DFT results

Crystal & Case & Method & Remark & Mean M–(μ_2-O) bond distance on the face with the higher vacuum energy level [angstrom] & Mean Bader charge qB of oxygen with 2 cation neighbours at the face where the vacuum level is higher [e] & Mean M–(μ_3-O) bond distance on the face with the higher vacuum energy level [angstrom] & Mean Bader charge qB of oxygen with 3 cation neighbours at the face where the vacuum level is higher [e] & Mean M–(μ_4-O) bond distance on the face with the higher vacuum energy level [angstrom] & Mean Bader charge qB of oxygen with 4 cation neighbours at the face where the vacuum level is higher [e] \\
\hline
isolated slab with 6 metal-atom layers built from bulk ferroelectric Pca21 ZrO₂ in the (010) orientation & polar axis along c, under -3% biaxial strain, clean surfaces & r2SCAN+rVV10 & not checked against measurements & 2.02 & -1.27 & 2.09 & -1.32 & 2.24 & -1.34 \\